DFT results

## monoclinic Nb2WO8 [P2_1/m, No. 11]
hybrid DFT (HSE06) results
calculated band gap: 3.37 eV

## orthorhombic Cd6Zn(SH)S6Cl [Pmn2_1, No. 31]
hybrid DFT (HSE06) results
calculated band gap: 2.44 eV

## triclinic ReSb5O12(SO4)4 [P1, No. 1]
hybrid DFT (HSE06) results
calculated band gap: 2.90 eV

## AgCuAl2O4 [C2/c]
r²SCAN+rVV10 results
calculated band gap: 1.93 eV

## tetragonal SrCa2AlO4F [I4/mcm, No. 140]
hybrid DFT (HSE06) results
calculated band gap: 6.46 eV

## HgCd3In8Se16 [P-4m2]
DD-r²SCANH with spin-orbit coupling results
calculated band gap: 1.10 eV

## monoclinic GeTeO4 [P2_1/m, No. 11]
hybrid DFT (HSE06) results
calculated band gap: 4.97 eV

## Ni2Co2Se5 [P63/mmc]
hybrid DFT (HSE06) results
calculated band gap: 0.00 eV